Computed values

crystal, symmetry, method, result
Cr2CoB2, Immm, r2SCAN, formation energy from the elements -0.27 eV atom⁻¹
RbTlTiO3, Cmcm, r2SCAN, shortest Ti–O bond length 1.74 Å; shortest Tl–O bond length 2.48 Å; shortest Rb–O bond length 2.99 Å